OFR2 run on ZnCPN (Fdd2) (remark: doubtful: it includes the strain energy of another functional's geometry) finished: energy of mixing ΔE_mix (reference states: ZnCN2 and ZnCP2, both in space group I-42d) = 11.33 meV/atom